With r²SCAN, we obtain for hexagonal tungsten carbide (P6̄m2) (-2.4% uniaxial strain along [1-100]) a DOS within ~0.2 eV of EF of 0.122 states/eV per atom, a strain energy of 11.96 meV/atom and a uniaxial stress (tension positive) of -15.84 GPa. Calculations on Be4CdTe5 (P3m1) with r²SCAN yield a calculated density of 5.230 g cm⁻³, a mean nearest-neighbour distance of 2.485 Å, an a of 4.095 Å, a lattice constant c of 34.39 Å and a mean distance d_avg of the 4 nearest atoms from the Be site of 2.485 Å. With WC, we obtain for tetragonal Cr1 O6 Sr2 Ta1 (P4/mbm) (spins alternating (100) planes) (remark: doubtful: it includes the strain energy of another functional's geometry) a ΔE vs. ferromagnetic start of -215.6 meV per Cr atom. With SCAN+rVV10, we obtain for tetragonal Nb1 Pt1 Ru2 (P4/mmm) a formation enthalpy of -0.55 eV/atom.